| crystal | space group | system | theory | average volume per atom [Å^3/atom] |
|---|---|---|---|---|
| C2ClNO | P-1 | at 1.5 GPa | PBEsol+D3(BJ) | 15 |
| ZnCd3SSe2Te | Cm | - | r2SCAN meta-GGA | 28 |
| rhombohedral Mg$_{3}$Zn$_{2}$Se$_{2}$Te$_{3}$ | R3m | - | r2SCAN meta-GGA | 29 |
| Sc2InYN4 | P4mm | - | PET-MAD-S 1.6 (machine-learned potential) | 13 |
| monoclinic Ga$_{5}$N$_{4}$Sb | Cm | - | HSE06 hybrid DFT | 14 |
| tetragonal HfWGeSi$_{3}$ | P4mm | - | WC | 15 |
| monoclinic Li$_{3}$AgGe$_{2}$O$_{6}$ | P2$_{1}$ | - | HSE06 hybrid DFT | 12 |
| CsLuTe2 | R-3m | - | DFT (PBEsol) | 37 |
| monoclinic Rb$_{2}$ZrCl$_{2}$I$_{4}$ | C2/m | biaxial ε$_{∥}$ = +0.5%, (001) plane | DFT (PBEsol) | 37 |
| rhombohedral Nb$_{2}$AuC | R$\bar{3}$m | biaxial ε$_{∥}$ = +0.5%, (10$\bar{1}$0) plane | DFT (PBEsol) | 15 |
| monoclinic NbF$_{2}$Cl$_{2}$ | P2/c | at 4.5 GPa | rVV10 | 17 |
| rhombohedral Sn$_{6}$Si$_{3}$Ge | R3m | - | vdW-DF2 | 33 |
| trigonal SrCd$_{2}$Bi$_{2}$ | P$\bar{3}$m1 | - | DFT (PBEsol) | 32 |
| Sn5Ge4Si | R3m | - | r2SCAN meta-GGA | 29 |
| rhombohedral CdSb$_{2}$PbO$_{6}$ | R3 | - | ωB97X | 17 |
| PdAl2 | Fm-3m | - | optB88-vdW | 18 |